First-principles data

Ti7ReCo16Ge8 (Fm-3m) by DFT-r2SCAN → modulus of rigidity 93 GPa, Young's modulus 243 GPa
tetragonal Ba3OTe2 (P4/nmm) by r2SCAN+rVV10 → modulus of rigidity 9 GPa, Young's modulus 25 GPa
orthorhombic ZnNiGeO4 (Imma) by r2SCAN+U → modulus of rigidity 84 GPa, Young's modulus 221 GPa
Th2Ni5Rh5 (Pmmm) by DFT-r2SCAN → modulus of rigidity 77 GPa, Young's modulus 204 GPa